Formula	System	Method	Remark	Result
bare (110) face of tungsten	reaction AlMe2(OiPr) → AlC4H10O* + CH3* (AlMe2(OiPr) = isopropoxodimethylaluminium) at a full inhibitor layer of acetylacetone (enol) (bound by Hacac → C5H7O2* + ½ H2; 2.7 per nm²), less one molecule per cell,, 1.48 nm² supercell	optB88-vdW//r2SCAN+rVV10	not checked against measurements	reaction energy from the separated reactants to the adsorbed products -2.49 eV
gaseous [Al(NMe2)3]2	name: tris(dimethylamido)aluminium dimer	B2GP-PLYP-D3(BJ)//ωB97X-D3(BJ)	-	vertical ionization potential 7.34 eV